Simulation summary

crystal; space group; system; functional; remark; result
BiNbO4; P-4m2; -; PBE; -; hole effective mass (harmonic mean over directions) 0.773 m_0
tetragonal barium lead hafnium oxide Ba2PbHf3O9; P4/mmm, #123; at p = 5 GPa; PBE; -; effective mass of electrons 0.89 m_0
orthorhombic ordered GaTe0.5S0.5; Fmmm, #69; -; r2SCAN; -; V/N 25.5 Å^3/atom
monoclinic ordered In0.25Ga0.625Al0.125N; Cm, #8; +3% (100) biaxial strain; PET-OMat-S+D3(BJ) (machine-learned potential); -; V/N 12.9 Å^3/atom
PdNi3Ge2Si2; Pm; +0.8% biaxial strain in the (100) plane; PBE+rVV10L; -; "electronic density of states near the Fermi level (within about 0.2 eV) 0.300 states/eV per atom; average in-plane stress (tensile positive) 1.822 GPa"
Ta2Nb3MoC6; P3m1; -1% biaxial strain in the (11-20) plane; PET-OMat-S (machine-learned potential); -; "strain energy per atom 3.911 meV atom⁻¹; average in-plane stress (tensile positive) -5.667 GPa"
CoNi6Cu; P4/mmm; -0.8% uniaxial strain along [001]; PBEsol; -; V/N 10.5 Å^3/atom
trigonal ordered MoSe1.5Te0.5; P3m1, #156; +1.6% (0001) biaxial strain, out-of-plane dimension fixed; LDA; -; hole effective mass (harmonic mean over directions) 1.067 m_0
Ga2NSb; P-4m2; -; PET-OMat-S (machine-learned potential); -; V/N 19.6 Å^3/atom
LaYGeI2; R3m; +3% biaxial strain in the (0001) plane; PBE+D3(BJ); -; V/N 35.3 Å^3/atom
Ba3Mn2O8; R-3m; +1% uniaxial strain along [0001]; PBEsol; -; "max. atomic spin moment ms 1.574 Bohr magnetons; strain energy per atom 0.487 meV atom⁻¹; applied uniaxial stress (σ > 0 for tension) 1.150 GPa"
rhombohedral ordered Hf0.4Zr0.4Ti0.2Se2; R-3m, #166; -; SevenNet-l3i5 (machine-learned potential); doubtful: it relaxed to a cell whose proportions differ from the given one's by over 8%; E_form -1.02 eV atom⁻¹